Calculated properties

Compound & Symmetry & Case & Theory & Result \\
\hline
ordered In$_{0.25}$Ga$_{0.75}$P & P3m1 & -3.6% biaxial strain in the (10-10) plane & r²SCAN0 & calculated smallest direct gap 2.123 eV; energy relative to the unstrained cell 34.64 meV/atom; mean in-plane stress, positive in tension -7.492 GPa \\
γ′-Ni3Al & Pm-3m & +1.6% biaxial strain in the (001) plane & EAM (force field) & volume 11.0 Å³ per atom \\
Hg7 S4 Se3 & R3m & - & Stillinger-Weber (force field) & lowest optical phonon at the zone centre (negative if imaginary) 20.86 cm⁻¹ \\
Mg2 Si2 Y1 & I4/mmm & - & r2SCAN & lattice constant a 4.180 Å; lattice constant c 11.51 Å; density 3.197 g/cm³; mean distance to the nearest neighbour 2.652 Å \\